{"formula": "W7Nb", "sg": "P4/mmm, tetragonal", "xc": "r2SCAN meta-GGA", "total magnetic moment per atom [Bohr magnetons per atom]": 0.00}
{"formula": "CaY8Ni3F32", "sg": "C2/m", "xc": "r2SCAN+U", "remark": "the magnetic order is undecided", "total magnetic moment per atom [Bohr magnetons per atom]": 0.05}
{"formula": "Mo2Sc5", "sg": "I4/mmm, tetragonal", "xc": "r2SCAN meta-GGA", "remark": "the magnetic order is undecided", "total magnetic moment per atom [Bohr magnetons per atom]": 0.00}
{"formula": "δ-ULu6O12", "xc": "r2SCAN+rVV10", "total magnetic moment per atom [Bohr magnetons per atom]": 0.00}
{"formula": "CsPr(CO3)2", "sg": "C2/c", "xc": "r2SCAN+rVV10", "remark": "4f moments left out", "total magnetic moment per atom [Bohr magnetons per atom]": 0.00}
{"formula": "NiZn16Tl15Li16S32", "sg": "P1, triclinic", "xc": "r2SCANh", "remark": "the magnetic order is undecided", "total magnetic moment per atom [Bohr magnetons per atom]": 0.01}
{"formula": "Cu2Ni5Nb", "sg": "I4/mmm, tetragonal", "xc": "r2SCAN meta-GGA", "total magnetic moment per atom [Bohr magnetons per atom]": 0.00}
{"formula": "Hg2La", "sg": "P6/mmm, hexagonal", "xc": "r2SCAN+D4", "total magnetic moment per atom [Bohr magnetons per atom]": 0.08}
{"formula": "TiBa3O5", "sg": "I4/mcm, tetragonal", "xc": "r2SCAN meta-GGA", "total magnetic moment per atom [Bohr magnetons per atom]": 0.00}
{"formula": "Sc2Ba2O5", "sg": "Ima2, orthorhombic", "xc": "HSE06 hybrid DFT", "total magnetic moment per atom [Bohr magnetons per atom]": 0.00}
{"formula": "TiCu4Se4", "sg": "I-42m, tetragonal", "xc": "r2SCAN+rVV10", "total magnetic moment per atom [Bohr magnetons per atom]": 0.00}
{"formula": "Co4Mn4GeSi3", "sg": "Pm, monoclinic", "xc": "r2SCAN meta-GGA", "total magnetic moment per atom [Bohr magnetons per atom]": 1.33}
{"formula": "CrZn11Cd4Se16", "sg": "I222, orthorhombic", "xc": "r2SCAN meta-GGA", "remark": "the magnetic order is undecided", "total magnetic moment per atom [Bohr magnetons per atom]": 0.12}
{"formula": "NbYN2", "sg": "P63/mmc, hexagonal", "xc": "r2SCAN meta-GGA", "total magnetic moment per atom [Bohr magnetons per atom]": 0.00}
{"formula": "Y2SbSe", "sg": "Pmmn", "xc": "r2SCAN meta-GGA", "total magnetic moment per atom [Bohr magnetons per atom]": 0.00}
{"formula": "ilmenite magnesium metastannate", "xc": "r2SCAN+rVV10", "total magnetic moment per atom [Bohr magnetons per atom]": 0.00}
{"formula": "In2Ca3Br8", "sg": "C2/m, monoclinic", "xc": "r2SCAN+rVV10", "total magnetic moment per atom [Bohr magnetons per atom]": 0.00}
{"formula": "CuIrY", "sg": "Pnma, orthorhombic", "xc": "r2SCAN+rVV10", "total magnetic moment per atom [Bohr magnetons per atom]": 0.00}
{"formula": "AlBiSe3", "sg": "P21/c, monoclinic", "xc": "HSE06+D3", "total magnetic moment per atom [Bohr magnetons per atom]": 0.00}
{"formula": "SnSc2N", "sg": "P63/mmc, hexagonal", "xc": "r2SCAN meta-GGA", "total magnetic moment per atom [Bohr magnetons per atom]": 0.00}
{"formula": "Ga9Ni2Sc3", "sg": "Immm, orthorhombic", "xc": "r2SCAN+rVV10", "total magnetic moment per atom [Bohr magnetons per atom]": 0.00}
{"formula": "BiTbSe3", "sg": "Pnma, orthorhombic", "xc": "r2SCAN+rVV10", "remark": "4f moments left out", "total magnetic moment per atom [Bohr magnetons per atom]": 0.00}
{"formula": "Bi3SiO7", "sg": "P63, hexagonal", "xc": "r2SCAN meta-GGA", "remark": "the magnetic order is undecided", "total magnetic moment per atom [Bohr magnetons per atom]": 0.09}
{"formula": "Lu6Ba4O13", "sg": "Iba2, orthorhombic", "xc": "r2SCAN meta-GGA", "total magnetic moment per atom [Bohr magnetons per atom]": 0.00}